Calculated properties

[r²SCAN+D4] zinc-blende AlAs, (111)-plane biaxial strain: +2%, cell clamped out of plane: εs = 10.5; vs lab value: unstrained AlAs (zincblende, F-43m): static permittivity 10.16